Calculated properties

Compound & System & Functional & Remark & CQ(⁹¹Zr) [MHz] & Voronoi spin population of the atom [electrons] \\
\hline
m-ZrO2 & Sr replacing Zr, charge -1, spin 1/2, about C1 symmetry, nucleus: Zr with 7 O at 2.03 to 2.44 Å, 2.04 Å from the atom with the most spin & r2SCAN on HSE06 geometries & this charge is never the stable one & 28.8 & -0.016 \\